Simulation summary

compound & symmetry & case & functional & remark & largest lasting magnetic moment of any d shell in the paramagnetic regime [Bohr magnetons] & highest instantaneous on-site magnetic moment of the d electrons [Bohr magnetons] \\
\hline
La3CrAlS7 & P63 & Cl substituting for S (site 1 of 3), 1 in 14 & PBEsol+DMFT & - & 4.605 & 4.651 \\
Rb2CdNiF6 & Fm-3m & indium-for-nickel substitution (In_Ni), site fraction 1/4 & PBEsol+DMFT & not the ground state & 1.945 & 1.960 \\